First-principles data

compound	symmetry	functional	result
CaZnF4	I41/amd, No. 141	DFT-r2SCAN	band-gap shift per unit pressure 12.5 meV/GPa; calculated derivative of the band gap with respect to ln V -0.90 eV; calculated dE_g^dir/d ln V -0.94 eV; bulk modulus 72.4 GPa
Rb3Tb2TmTe6	C2/m, No. 12	r2SCAN+rVV10 shifted to the HSE06 gap	zero-frequency electronic refractive index 2.47; ion-clamped dielectric constant 6.10; refractive index at 589 nm 2.75; Δn (long-wavelength limit) 0.151; birefringence at 589 nm 0.269; E_onset (direct absorption, α = 1/μm) 2.91 eV
NaAuBr4·2H2O	Pnma, No. 62	r2SCAN+rVV10	avg. Bader charge (Na) 0.90 e; avg. Bader charge (Au) 0.54 e; avg. Bader charge (O) -1.23 e; avg. Bader charge (H) 0.59 e; avg. Bader charge (Br) -0.34 e
ordered Ta0.25Nb0.75W	Pmmm, No. 47	DFT-r2SCAN	N(EF) with SOC 0.68 per eV per atom; cohesion energy calculated with SO coupling 7.16 eV per atom
BaCoNpO5	C2/c, No. 15	r2SCAN+U	effective density of states at the valence band edge at 300 K 4.4e+19 cm⁻³; energy separation to the next valence band of the same spin 0.24 eV; E_VBM − E_VBM(opposite spin) 0.24 eV
CaGaB3O7	Cmme, No. 67	DFT-r2SCAN	shear modulus G 117 GPa; tensile modulus 291 GPa; ν 0.25; mass density 4.02 g/cc; bulk modulus 191 GPa; A^U 0.34
Er2Ni12As7	P-6, No. 174	DFT-r2SCAN	C11 244 GPa; C12 134 GPa; C13 119 GPa; C33 233 GPa; C44 47.3 GPa
C3H10Cd2N2Se2	Cmc21, No. 36	r2SCAN+rVV10	⟨V_Bader⟩(N) 14.0 Å3; ⟨V_Bader⟩(H) 6.2 Å3; ⟨V_Bader⟩(Cd) 20.7 Å3; ⟨V_Bader⟩(C) 8.1 Å3; ⟨V_Bader⟩(Se) 36.2 Å3
KAcCu2H6	C2/c, No. 15	DFT-r2SCAN	dNN(Cu–H) 1.57 Å; dNN(Ac–H) 2.57 Å; dNN(K–H) 2.88 Å
Ti2Rh3Pt3	Pmmm	DFT-r2SCAN	bulk modulus B0 260 GPa
YPdGa2	Cmcm, No. 63	DFT-r2SCAN	interband imaginary permittivity ε″ at 0.5 eV 32; interband imaginary permittivity ε″ at 0.75 eV 25; interband imaginary permittivity ε″ at 1 eV 29; interband imaginary permittivity ε″ at 1.25 eV 31; interband imaginary permittivity ε″ at 1.5 eV 25; interband imaginary permittivity ε″ at 2 eV 18
CaBi2TaO8	Cmmm, No. 65	DFT-r2SCAN	avg. Bader charge (Ca) 1.62 e; avg. Bader charge (Bi) 2.44 e; avg. Bader charge (Ta) 3.02 e; avg. Bader charge (O) -1.19 e
K2LiEuI6	Fm-3m, No. 225	r2SCAN+rVV10	magnetization M 0.6 μB per atom
Na3NpO4	Fmmm, No. 69	DFT-r2SCAN	size of the spin moment per neptunium atom with spin-orbit interaction included 1.57 μ_B
Hf2Mo3Si	P63/mmc	DFT-r2SCAN	ε1 at 633 nm 0.94; imaginary part of the dielectric constant at a wavelength of 633 nm 29
Ba8Bi4Zr3O24	I4/mmm, No. 139	DFT-r2SCAN	E above hull 0.0 meV per atom; E_coh 5.42 eV per atom; mass density 7.09 g/cc; SOC-corrected formation energy -2.535 eV per atom
Pr4NS3Cl3	P63mc, No. 186	DFT-r2SCAN	m* of holes parallel to the (001) plane 3.5 m0; c-axis hole mass mh,c 0.81 m0
AgTcF6	R-3, No. 148	DFT-HSE06	calculated band gap Eg 0.7 eV
Ca2NbVO6	P21/c, No. 14	DFT-HSE06	calculated band gap Eg 2.3 eV
ZrPtCuSi2	I-4m2, No. 119	DFT-r2SCAN	optical absorption per unit volume of a small spherical particle in water between 400 and 700 nm 13 μm²/μm³; optical absorption per unit volume of a small spherical particle in water between 700 and 1350 nm 6.0 μm²/μm³
beta1-potassium hexafluorouranate(IV)	-	r2SCAN+U	energy distance to the next-lowest conduction band with the same spin orientation 0.00 eV; density of states effective mass of holes 39 m0; effective density of states at the valence band edge at 300 K 6.1e+21 cm⁻³; energy separation to the next valence band of the same spin 0.08 eV
Sc2MgPt4In	P4/mmm, No. 123	DFT-r2SCAN	DOS at EF 0.48 per eV per atom
SrPdSn6	Amm2, No. 38	DFT-r2SCAN	DOS at EF 0.43 per eV per atom
Ca3InN	Pm-3m, No. 221	DFT-r2SCAN	plasma energy ħω_p 3.86 eV; Fermi-surface rms average of vF 4.89 ×10⁵ m/s; product of resistivity and mean free path 16.7 ×10⁻¹⁶ Ω m²